Compound, Symmetry, System, Method, Remark, Result
cubic La₅AgS₈, #216, -, TASK, -, computed energy gap 3.20 eV
MgW4AlC2, P-6m2, -, MACE-MPA-0 (machine-learned potential), -, elastic modulus C44 74.95 GPa; ν (Hill average) 0.307; polycrystalline P-wave velocity 4.402 km s⁻¹; polycrystalline transverse sound velocity 2.321 km s⁻¹; elastic-constant Debye temperature TD 322.6 K
monoclinic MgCu₂SiS₂Te₂, #5, -, r2SCAN+D3(BJ), doubtful: it includes the strain energy of another functional's geometry, E_form -0.57 eV per atom
tetragonal HfRu₂As₂, #139, -, PET-MAD-S 1.6 (machine-learned potential), -, K0 181 GPa
trigonal Al₂Ge, #164, -, BEEF-vdW, without LO-TO splitting, highest-frequency Γ mode without LO–TO splitting 226 cm^-1
rhombohedral Pd₃Se₂, #155, -, LAK, -, D(E) averaged from about 0.2 eV below to about 0.2 eV above EF 0.373 states/eV per atom
rhombohedral CO₂, #166, P = 1.5 GPa, GW (G0W0@r2SCAN), -, computed energy gap 10.78 eV
zinc-blende BeS, -, -, r2SCAN+D4, -, mean atomic volume 14.3 Å³/atom